Simulation summary

Task: estimate the PBE+D3(BJ) result for Ca2GaSn (Amm2, #38) (remark: doubtful: it includes the strain energy of another functional's geometry).
Answer: formation energy per atom -0.63 eV/atom

Q: What does PBE give for ordered Sn0.5Si0.5C (P-4m2, #115) (remark: doubtful)?
A: The refractive index difference n_e − n_o is 0.044.

Q: What does PET-MAD-S 1.6 (machine-learned potential) give for ReMoO6 (P4/mmm, #123)?
A: The atomic volume is 13.4 Å^3/atom.

Q: What does PBEsol give for an ultrathin sheet of In6TeS5 (+0.75% uniaxial strain along a shortest lattice vector)?
A: The nearest-neighbor distance averaged over all atoms is 2.544 angstrom, the thickness t measured between outermost atomic centres is 5.489 angstrom, the min. S–1NN distance is 2.509 angstrom, the longest S bond length in the first coordination shell is 2.535 angstrom and the resulting in-plane strain in the transverse direction is -0.209 %.

Task: estimate the PBE+D3(BJ) result for TaMoS4 (Cm).
Answer: atomic volume 17.8 Å^3/atom

Q: What does optB88-vdW give for Ti3W3Al2C4 (P-3m1, #164) (-2.25% biaxial strain in the (10-10) plane)?
A: The density of states within about 0.4 eV of the Fermi energy is 0.341 states/eV per atom.

Q: What does SevenNet-l3i5 (machine-learned potential) give for SrPbNb2O6 (P4/mmm, #123) (+3% biaxial strain in the (001) plane, other dimensions held)?
A: The ΔE vs. the undeformed cell is 29.21 meV per atom and the mean in-plane stress (negative in compression) is 10.65 GPa.

Q: What does LDA give for CoNiSn2 (P4/mmm, #123) (remark: doubtful: it includes the strain energy of another functional's geometry)?
A: The formation energy per atom is 0.06 eV/atom.